With r2SCAN meta-GGA, we obtain for NiMg2Ge2 (C2/m, no. 12) a B0 of 85 GPa.
With r2SCAN meta-GGA, we obtain for EuRbPO4 (Pnma, no. 62) a B0 of 63 GPa.
Calculations on Au2Cu5Pt2 (C2/m, no. 12) with r2SCAN meta-GGA yield a B0 of 182 GPa.
With r2SCAN meta-GGA, we obtain for VTiMnSe4 (Cm, no. 8) a B0 of 60 GPa.